{"compound": "monoclinic GaAlO3", "space_group": "C2/m, #12", "system": "(100) facet, 5.9 Å thick", "method": "PET-OMat-S+D3(BJ) (machine-learned potential)", "γ_surf [J/m^2]": 0.67}
{"compound": "Ag2CO3", "space_group": "P21/m", "method": "PBE", "m_e* [m_0]": 0.76}
{"compound": "MgZnO2 (magnesium zinc oxide)", "space_group": "C2/m, #12", "system": "(010) facet, 7.5 Å thick", "method": "SevenNet-0 (machine-learned potential)", "γ_surf [J/m^2]": 1.79}
{"compound": "CuInO2 (copper indium oxide)", "space_group": "P3m1, #156", "system": "(11-20) facet, 3.5 Å thick", "method": "r2SCAN", "calculated smallest direct gap [eV]": 1.219}